{"formula": "TaNb3(PO4)6", "sg": "R3", "xc": "r²SCAN", "cohesion energy calculated with SO coupling [eV/atom]": 6.00}